DFT results

amorphous indium gallium zinc oxide with an atomic ratio of In:Ga:Zn = 1:1:4, Zn atom (bonded to 4 O; 3.02 Å from the defect) at interstitial H (charge -1; as H on metal; nearest metals Ga at 1.5 Å, Ga at 2.3 Å, Zn at 2.5 Å, Zn at 3.0 Å and Ga at 3.1 Å)
functional: LAK on r²SCAN geometries
remark: such values missed their lab check; a learned potential made the glass; usually not the lowest form at this charge
quadrupole coupling C_Q of ⁶⁷Zn: 24.3 MHz

the aqueous cleavage of the Si-N bond of Si(NH2)2(OH)-NHSiH3 (a cluster model of silicon nitride) by F⁻ with NH4⁺, 3 further explicit waters, etchant at 1 mol/L, its parts already together, associative path
functional: ωB97M-V/C-PCM//B3LYP-D4
remark: this method missed its lab check; probably overstates the barrier, as another protonated group would leave first; ωB97M-V's Si-N barriers are far below those from measured etch rates
Gibbs energy barrier at 25 °C (largest rise from the reactants or any minimum reached first): 61.2 kJ/mol
log10 of the Eyring rate per bond in s⁻¹ (25 °C, 1 mol/L of preassociated etchant): 2.1